Simulation summary

Compound	Case	Functional	Remark	Eth (thermochemical, 0 K) [eV]
gas-phase dissociative ionization e⁻ + VCp → V + Cp⁺ + 2 e⁻	-	r2SCAN-D4//ωB97X-D3(BJ)	not checked against measurements; a ground state's spin is unsure	12.20
gas-phase dissociative ionization e⁻ + Ir(allyl)(CO) → Ir(CO)⁺ + allyl + 2 e⁻	-	PBE0-D3(BJ)//ωB97X-D3(BJ)	not checked against measurements	11.52
gas-phase dissociative ionization e⁻ + Cu(acac)(SMe2) → Cu(acac)⁺ + Me2S + 2 e⁻	acac: acetylacetonato	PBE0-D3(BJ)//ωB97X-D3(BJ)	not checked against measurements; the double hybrid and the other functionals disagree	8.84
the gas-phase dissociative electron attachment e⁻ + Mo(cod)(CO)2 → Mo(cod)(CO)⁻ + CO	cod: 1,5-cyclooctadiene	r2SCAN-D4//ωB97X-D3(BJ)	not checked against measurements	1.13
gas-phase DEA reaction CoHF2 + e⁻ → CoHF⁻ + F	-	ωB97M-V//ωB97X-D3(BJ)	not checked against measurements	1.92
gas-phase dissociative electron attachment e⁻ + ZnEt(vinyl) → ZnEt + C2H3⁻	-	ωB97M-V//ωB97X-D3(BJ)	not checked against measurements	2.72
gas-phase dissociative ionization e⁻ + BCl2(NHtBu) → BCl(NHtBu)⁺ + Cl + 2 e⁻	-	PBE0-D3(BJ)//ωB97X-D3(BJ)	not checked against measurements	11.34
gas-phase ion-pair formation e⁻ + HfEt(NMe2) → Hf(NMe2)⁺ + C2H5⁻ + e⁻	-	CCSD(T)//ωB97X-D3(BJ)	not checked against measurements; the spin-orbit correction may lower a closed shell slightly too much; spin-contaminated	9.00